When TiU₂ [P6/mmm] is calculated with OFR2, the average volume per atom is 18 Å³/atom.